Simulation summary

Zr3C2Cl2 [P-3m1, trigonal]
functional: r2SCAN, for the best-conducting or the mean polarisation
energy ħω_pl of the lowest plasma resonance (highest-conductivity or mean polarisation): 1.92 eV

Ag5In12Sn [I422, tetragonal]
functional: r2SCAN, for the best-conducting or the mean polarisation
energy ħω_pl of the lowest plasma resonance (highest-conductivity or mean polarisation): 10.75 eV